Computed values

ωB97X-D3(BJ) gives gaseous NiF⁺ (triplet, cation of: nickel monofluoride) a r(Ni-F) of 1.678 angstrom. ωB97X-D3(BJ) predicts that gaseous NiFCl⁺ (quartet, cation of: chlorofluoronickel) (remark: a ground state's spin is unsure) has a r(Ni-F) of 1.667 angstrom, a r(Ni-Cl) of 2.128 angstrom and a θ_Cl-Ni-F of 179 degrees. ωB97X-D3(BJ) predicts that gaseous NiF2⁻ (doublet, anion of: nickel difluoride) has a distance from central Ni to ligand F of 1.812 angstrom and a ∠F–Ni–F of 180 degrees. ωB97X-D3(BJ) predicts that gaseous NiF(acac)⁺ (doublet, cation of: (acetylacetonato)fluoronickel) (remark: a ground state's spin is unsure) has a r(Ni-F) of 1.725 angstrom, a distance from central Ni to ligand O of 1.951 angstrom, a θ_min(F–Ni–O) of 125 degrees, a θ_max(F–Ni–O) of 126 degrees and a ∠O–Ni–O of 92 degrees. ωB97X-D3(BJ) gives gaseous NiF(OH) (name: fluoro(hydroxo)nickel) a r(Ni-F) of 1.734 angstrom, a r(Ni-O) of 1.716 angstrom and a θ_F-Ni-O of 179 degrees.